Calculated properties

Calculations on substitutional magnesium on the hafnium site paired with substitutional silicon on the hafnium site in monoclinic HfO₂ [P2₁/c, No. 14] (charge -1, spin 1/2, about C1 symmetry, nucleus: Hf with 7 O at 2.06 to 2.24 Å, 3.06 Å from the atom with the most spin) with HSE06 (remark: this charge is never the stable one; the isotropic part lacks core polarization) yield a ¹⁷⁷Hf isotropic hyperfine parameter a_iso of -8.89 MHz and a ¹⁷⁷Hf anisotropic hyperfine parameter b (A∥ = a + 2b) of -0.42 MHz.
With HSE06, we obtain for substitutional carbon on the silicon site paired with a sodium interstitial defect in low quartz (SiO₂) (charge 0, spin 1/2, about C1 symmetry, nucleus: Si with 4 O at 1.61 to 1.62 Å, 2.9 Å from the atom with the most spin) a spin-up minus spin-down electron count in the atom's Voronoi cell of 0.019 electrons, a s contribution to the site's PAW-sphere spin magnetisation of 0.005 electrons, a PAW-sphere p spin population of the atom of 0.008 electrons and a d-orbital spin population in the atom's PAW sphere of 0.004 electrons.